Computed values

Within r2SCAN, Be2GeSiP4 (I-4) (for T = 600 K) is found to have a phonon thermal conductivity of 33 W/mK, a lattice thermal conductivity κl in the absence of isotopic disorder of 35 W/mK, a lattice contribution to the thermal conductivity with 100 nm grains of 12 W/mK, a lattice thermal diffusivity (D_lat) of 15 mm²/s, an isochoric heat capacity per unit volume of 2.26 MJ/(m³ K) and a heat-capacity-weighted mean anharmonic linewidth relative to frequency (%) of 0.70. Within r2SCAN+rVV10, MnZrSe4 (C2/m) (for T = 600 K) (remark: metallic, and in good metals electrons carry most of the heat; the lattice part leaves out scattering by electrons, so may be too high) is found to have an a-axis lattice thermal conductivity of a single 100 nm grain of 0.69 W/mK, an intragranular κ_lat along the b axis (grain size 100 nm) of 2.7 W/mK and a c-axis κph within one 100 nm crystallite of 1.6 W/mK.